When Li₂CrOF₅ (space group Cm) is calculated with r2SCAN, the lowest optical phonon at the zone centre (negative if imaginary) is 107.5 cm⁻¹.